First-principles data

Sn2Fe5HfGe2 (Cm)
functional: DFT (PBE)
density of states N(E) averaged over approximately E_F ± 0.2 eV: 0.685 states/eV per atom
spin polarization near E_F: -26.06 %
highest spin moment of any atom: 2.452 μ_B